First-principles data

WMo5N6 (space group C2/m) by r²SCAN → density of states within about 0.4 eV of the Fermi level 0.464 states/eV per atom
Co2Ru3Si10 (space group I4/mmm) by PBE → density of states within about 0.4 eV of the Fermi level 0.462 states/eV per atom